DFT results

According to HSE06 hybrid DFT, the (010) face of As2 Ca1 (space group Pnma) (9.4 Å thick layer) has a calculated energy band gap of 1.37 eV.

According to r2SCAN meta-GGA, the point defect Li_{Pt} in orthorhombic PtSi (substituted fraction x = 1/16) has a substitution energy E_sub of 1.02 eV.

According to DFT (PBEsol), the (11-20) face of Cu1 Ga1 La1 Ni1 (space group R3m) (10.5 Å thick layer) has a work function φ of 3.72 eV.

At the r2SCAN meta-GGA level, a neutral Pt vacancy in Ta3Pt (space group Pm-3n) (32-atom cell) shows an average displacement of first-nearest-neighbor atoms away from the defect site of -0.053 angstrom and a maximum host-atom displacement of 0.064 angstrom.

At the HSE06 hybrid DFT level, Ca2 La1 O6 Sb1 (space group P2₁/c) shows a lattice parameter a of 5.671 angstrom, a cell length b of 5.967 angstrom, a lattice parameter c of 9.992 angstrom, a mass density of 5.194 g/cm^3, an average nearest-neighbor distance of 2.095 angstrom and a conventional unit cell angle β of 124.3 degrees.

According to r2SCAN meta-GGA, the point defect v_{Nb}⁰ (site 2 of 4) in Nb15 Ti1 (space group Pm-3m) (supercell size: 32 atoms) has a density of states within about 0.4 eV of the Fermi energy of 1.259 states/eV per atom.

At the DFT-LDA level, B substituting for C (site 3 of 7) in SiC (space group Cm) (7.14% B) shows a density of states within about 0.4 eV of the Fermi energy of 0.047 states/eV per atom.

At the HISS level, the point defect v_{C}⁰ (next to 2 Ta and 4 Ti) in C4 Ta1 Ti3 (space group Cmmm) (supercell size: 32 atoms) shows a density of states within about 0.4 eV of the Fermi energy of 0.157 states/eV per atom.

At the HSE06 hybrid DFT level, the point defect Zn_{Ga} in Ag1 Ga1 S1 Te1 (space group Cc) (substituted fraction x = 1/8) shows a calculated largest spacing between adjacent energy levels near the Fermi level of 1.548 eV and a calculated energy gap between occupied and unoccupied states of 0.000 eV.

At the vdW-DF-cx level, the (110) face of F3 In1 Tl1 (space group C2/m) (16.7 Å thick layer) (remark: doubtful: it includes the strain energy of another functional's geometry) shows a surface energy γ of 0.34 J/m².

According to mBEEF, Co2 Ga1 Ge2 (space group P-3m1) has a density of states within about 0.4 eV of the Fermi energy of 0.374 states/eV per atom.

According to DFT (PBEsol), the point defect N_{C} (site 3 of 3) in C4 O3 Zr8 (space group C2/m) (substituted fraction x = 1/8) has a density of states within about 0.4 eV of the Fermi energy of 0.362 states/eV per atom.

According to SevenNet-0 (machine-learned potential), KV2Br2Cl4 (space group C2) has an isotropic shear modulus μ (Hill approximation) of 4.98 GPa, an E_VRH of 13.48 GPa, a highest phonon frequency at q = 0 for the cell used in the calculation of 265.8 cm^-1, an excess enthalpy over a mechanical mixture of P-31m KV₂Cl₆ and P-31m KV₂Br₆ of -1.512 meV atom⁻¹, a polycrystalline Poisson's ratio ν (Hill average) of 0.353 and a longitudinal wave speed cL in a polycrystal of 2.797 km s⁻¹.

According to rVV10, Pd substituting for Rh in AgRhF4 (space group Cmmm) (25% Pd) (remark: doubtful: the moment doesn't fit the electron count, so bands are partly filled on this k-mesh) has a cell spin magnetic moment of 0.591 μB and a maximum local spin moment of 0.371 μB.

According to r2SCAN+D3(BJ), the (010) face of C1 O2 Rb1 (space group Pbam) (16.9 Å thick layer) has a work function φ of 3.92 eV.

According to HSE06 hybrid DFT, RbInSeS (space group P2/m) has a mass density of 4.765 g/cm^3, an average nearest-neighbor distance of 2.873 angstrom, a lattice parameter a of 6.949 angstrom, a cell length b of 4.020 angstrom, a lattice parameter c of 8.106 angstrom and a conventional unit cell angle β of 106.6 degrees.

According to r2SCAN+SOC, the point defect Ru_{Ir}⁰ in Ir1 Ru5 (space group P-62m) (supercell size: 36 atoms) has a density of states within about 0.4 eV of the Fermi energy of 0.787 states/eV per atom.

According to HISS, Pb4O2SBr2 (space group C2/m) has a calculated min. direct gap of 2.762 eV and an orientationally averaged effective hole mass (harmonic average) of 1.093 m_e.

According to HSE06 hybrid DFT, the point defect Arᵢ⁰ in Rh5 Sr2 Zn5 (space group Pmmm) (supercell size: 24 atoms) has a density of states within about 0.4 eV of the Fermi energy of 0.343 states/eV per atom.

At the r2SCAN meta-GGA level, Cd3Hg9S10Se2 (space group Pm) shows a formation energy from the elements of -0.34 eV atom⁻¹.

At the r2SCAN meta-GGA level, the point defect Hᵢ⁰ in Co5 Se8 (space group I-4m2) (supercell size: 26 atoms) shows a density of states within about 0.4 eV of the Fermi energy of 0.499 states/eV per atom.

According to DFT (PBEsol), InAlAsSb (space group Pmmn) has a density of states within about 0.4 eV of the Fermi energy of 0.394 states/eV per atom.

At the r2SCAN meta-GGA level, Mg4Co3RhSi2 (space group Amm2) shows a mass density of 4.959 g/cm^3, an average nearest-neighbor distance of 2.388 angstrom, a lattice parameter a of 4.244 angstrom, a cell length b of 8.299 angstrom, a lattice parameter c of 8.235 angstrom and an average distance d_avg from Co to the 3 nearest atoms of 2.269 angstrom.

At the TASK level, the (110) face of Al1 Co2 Ru1 (space group Fm-3m) (4.1 Å thick layer) shows a density of states within about 0.2 eV of the Fermi energy of 0.799 states/eV per atom, a near-EF spin polarization of -43.20 % and a maximum local spin moment of 1.865 μB.